First-principles data

compound & space group & system & theory & remark & result \\
\hline
monoclinic BiCuO2(010) surface & C2/m & 7.2 Å film & HSE06 & - & ionization energy 5.3 eV \\
AuSnBi & F-43m & (110) surface, 9.7 Å film & PET-OMAD-S (machine-learned potential) & - & surface energy 0.4 J/m2 \\
tetragonal CuBaGe3 & I4mm & substitutional K impurity at the Ba site, 1 in 5 & PBEsol+D3(BJ) & doubtful: it includes the strain energy of another functional's geometry & substitution energy 1.6 eV \\
LaAuZn2Ge & I4mm & - & PET-OMat-S (machine-learned potential) & - & energy of formation -0.6 eV/atom \\
tetragonal WBaO4 & - & substitutional Mg impurity at the W site, 12.5% Mg & r²SCAN & - & lattice constant a 5.668 Å; lattice constant c 12.73 Å; mean distance from the doped site to its 4 nearest neighbours 1.967 Å; change in volume per atom 1.254 % \\
cubic SnAu4Sr & F-43m & neutral Sn vacancy defect, 24-atom cell, from the pure elements & vdW-DF3-opt1 & doubtful: it includes the strain energy of another functional's geometry & defect formation energy 0.6 eV \\
trigonal Zn2Cu2Ca3P4 & P-3m1 & neutral P vacancy defect (3-fold site), 33-atom cell & r²SCAN & - & computed gap between filled and empty levels 0.000 eV \\
TiFe2Rh & F-43m & (110) surface, 6.2 Å film & GGA-PBEsol & doubtful & mean distance to the nearest neighbour 2.482 Å; distance between the film's outermost nuclei 4.186 Å; shortest distance between two atoms 2.437 Å \\
monoclinic NbMo2TiTe4Se4 & Pm & - & HSE06 & - & density of states within about 0.4 eV of the Fermi level 0.392 states/eV per atom \\
hexagonal Sn6Mn6Y & P6/mmm & substitutional Fe impurity at the Mn site, 1 in 18 & GGA-PBEsol & - & density of states within about 0.4 eV of the Fermi level 0.566 states/eV per atom; spin polarisation near the Fermi level -11.85 %; net spin moment of the cell 37.24 μB; largest spin moment on one atom 2.337 μB \\
trigonal Zr6CO2(10-10) surface & P-31m & 19.5 Å film & LDA & - & work function 3.3 eV \\
U3As4 & I-43d & neutral U vacancy, 28-atom cell & mBEEF & - & density of states within about 0.4 eV of the Fermi level 1.157 states/eV per atom; spin polarisation near the Fermi level 71.36 %; net spin moment of the cell 18.61 μB; largest spin moment on one atom 1.865 μB \\
tetragonal Ni3PtFe3 & I4mm & - & r²SCAN & - & density of states within about 0.2 eV of the Fermi level 0.853 states/eV per atom; spin polarisation near the Fermi level -65.06 %; largest spin moment on one atom 3.172 μB \\
tetragonal PtMg2SrSi & I4mm & - & SCAN+rVV10 & doubtful: it includes the strain energy of another functional's geometry & energy of formation -0.7 eV/atom \\
tetragonal Sn4CuCo(101) surface & P4/mmm & 10.8 Å film & HSE06 & doubtful: it includes the strain energy of another functional's geometry & surface energy 0.6 J/m2 \\
trigonal PbGeTeO6(11-20) surface & P312 & 10.2 Å film & r2SCAN+rVV10 & - & surface energy 1.2 J/m2 \\